According to transition-state theory on optB88-vdW//r²SCAN+rVV10 (no better than guessing on published processes), the initial uptake of bis(ethylbenzene)molybdenum after the inhibitor butanal (100 Pa; a full layer wherever it stays) on clean TiN(100) versus amorphous Al2O3 with a surface OH density of 7.2 per nm² (P_prec = 10 Pa) (remark: r2SCAN+rVV10 missed its lab check on sticking probabilities; first steps on ideal surfaces, not a film's selectivity; one patch of a glass that a learned potential made; the limits are for a further step that takes 1 s or no time; the slab has a lower form; this approach missed its lab check on selectivity; uptake on Al2O3 is rough; uptake on TiN(100) is rough) has a lower-bound log₁₀ uptake-rate ratio, TiN(100)/Al2O3, at 150 °C of -51.1, a lower-bound log₁₀ uptake-rate ratio, TiN(100)/Al2O3, at 250 °C of -35.9, a lower-bound log₁₀ uptake-rate ratio, TiN(100)/Al2O3, at 350 °C of -30.0, an upper limit of lg(R_TiN(100)/R_Al2O3) at T = 150 °C of -44.1, an upper limit of lg(R_TiN(100)/R_Al2O3) at T = 250 °C of -33.1 and an upper limit of lg(R_TiN(100)/R_Al2O3) at T = 350 °C of -25.4.